DFT results

4H-silicon carbide [P63mc], P63mc starting geometry by PET-OMat-S (machine-learned potential) → ΔE (vs. P3m1 phase) 1.67 meV atom⁻¹